formula, space group, case, method, μ(Pd) at the transition state [Bohr magnetons], saddle-point relaxation volume [Å³], closest Pd-Si contact in the saddle-point configuration [Å], closest Pd-Ta contact in the saddle-point configuration [Å]
tantalum disilicide, "P6₂22, No. 180", Pd hopping between interstitial positions, DFT (r2SCAN), 0, 21.5, 2.18, 2.59